Bi2SnMg (11-20) surface (R3m), film 7.3 angstroms in thickness
functional: DFT (PBE)
mean distance to the nearest neighbour: 2.915 Å
distance between the film's outermost nuclei: 5.612 Å
shortest distance between two atoms: 2.877 Å

Tl3AsSeS2 (Cm)
functional: PET-OMat-S (machine-learned potential)
elastic Debye temperature: 95.31 K

LuRbO2 (R-3m), neutral vacant Lu site (VLu), 28-atom host supercell
functional: r2SCAN meta-GGA
mean outward shift of the defect site's first shell of neighbours: 0.336 Å
largest shift of a host atom: 0.342 Å

Hf4Al2CN (P-3m1), (11-20) surface, 6.4 Å film
functional: PET-OMat-S (machine-learned potential)
surface energy: 1.9 J/m²